Calculated properties

Formula; Case; Method; Remark; Log10 of the equilibrium fractional coverage by the intact molecule, ignoring reactions (250 °C)
amorphous HfO2 with 6.7 OH per nm²; B2H6 adsorbed, 1.19 nm² cell, gas at 10 Pa; transition-state theory on r²SCAN+rVV10; "not checked against measurements; one patch of a glass that a learned potential made"; -6.2
Cu (111), bare; "dicobalt hexacarbonyl tert-butylacetylene adsorbed on a full inhibitor layer of aniline (bound by aniline → C6H6N* + ½ H2; 5.4 per nm²), 1.48 nm² periodic slab, gas held at 10 Pa"; transition-state theory on optB88-vdW//r²SCAN+rVV10; "not checked against measurements; with estimated vibrations"; -7.4
β-Si3N4(0001) with 6.0 OH and 6.0 NH per nm², carrying the product of O-H* + Mo(PhEt)2 → O-Mo(PhEt)(PhEt·H)*; H2 adsorbed, 1.50 nm² cell, gas at 10 Pa; transition-state theory on optB88-vdW//r²SCAN+rVV10; "not checked against measurements; the reference surface relaxed to a lower form; the slab has a lower form"; -7.5
W(110) + (2×1)-O(3-fold hollow) at θ = 1/2; "tetrakis(dimethylamido)hafnium adsorbed on a full inhibitor layer of aniline (bound by aniline → C6H6N* + ½ H2; 3.5 per nm²), 1.70 nm² periodic slab, gas held at 10 Pa"; transition-state theory on rev-vdW-DF2//r²SCAN+rVV10; "not checked against measurements; with estimated vibrations"; -11.0
amorphous WO3 with 4.1 OH per nm² (a model of tungsten's native oxide); "H2 adsorbed on a full inhibitor layer of 3-hexyne (bound by hexyne + H* → C6H11*; 2.7 per nm²), 1.46 nm² cell, gas at 10 Pa"; transition-state theory on optB88-vdW//r²SCAN+rVV10; "r2SCAN+rVV10 missed its lab check on layers' densities and losses; one patch of a glass that a learned potential made"; -8.3
bare Ru(0001); "HfCl4 adsorbed on a full inhibitor layer of CF3C2H4SH (bound by CF3C2H4SH → C3H4SF3* + ½ H2; 5.7 per nm²), less one molecule per cell,, 1.57 nm² cell, gas at 10 Pa"; transition-state theory on r²SCAN+rVV10; "not checked against measurements; the reference layer relaxed to a lower form; with estimated vibrations"; -9.3
amorphous SiO2 with 4.1 OH per nm²; "tris(cyclopentadienyl)lanthanum adsorbed on a full inhibitor layer of (dimethylamino)trimethylsilane (bound by SiMe3(NMe2) + H* → SiC3H9* + C2H7N; 2.8 per nm²), 1.45 nm² cell, gas at 10 Pa"; transition-state theory on r²SCAN+rVV10; "not checked against measurements; one patch of a glass that a learned potential made; the slab has a lower form; with estimated vibrations"; -6.2
clean (100) surface of TiN; "RuO4 adsorbed on a full inhibitor layer of acetic acid (bound by AcOH → C2H3O2* + ½ H2; 5.6 per nm²), less one molecule per cell,, 1.78 nm² periodic slab, gas held at 10 Pa"; transition-state theory on optB88-vdW//r²SCAN+rVV10; "not checked against measurements; its electronic state is in doubt; with estimated vibrations"; 0.0